When Tc2WAs in Fm-3m is calculated with r2SCAN+rVV10, the net magnetization is 0.16 Bohr magnetons per atom.
When Cd2Ni7B7 in Imma is calculated with DFT-r2SCAN, the net magnetization is 0.00 Bohr magnetons per atom.
When NpLiO4 in Cmmm is calculated with r2SCAN+rVV10, the net magnetization is 0.00 Bohr magnetons per atom.
When SrSi2O5 in Pmn21 is calculated with DFT-r2SCAN, the net magnetization is 0.00 Bohr magnetons per atom.